r2SCAN+rVV10 gives P21/c HfO₂ with 6.25% of the cations replaced by Ba and 12.5% by Ta (stress-free, Hf₂₆Ta₄Ba₂O₆₄ SQS supercell, one configuration) an average AIM (Bader) charge of Ta of 3.02 e, an average AIM (Bader) charge of Hf of 2.72 e, an average AIM (Bader) charge of Ba of 1.55 e and an average AIM (Bader) charge of O of -1.34 e.